DFT results

Sc2ON (I41/amd)
functional: DFT-r2SCAN
calculated bandgap: 0.00 eV

BaMgGeSe4 (Ama2)
functional: DFT-HSE06
calculated bandgap: 2.70 eV

LiAlP2O7 (P21)
functional: DFT-HSE06
calculated bandgap: 7.70 eV

Cs2ThCl6 (Fm-3m), start: r²SCAN
functional: GW (G0W0@r2SCAN)
calculated bandgap: 8.03 eV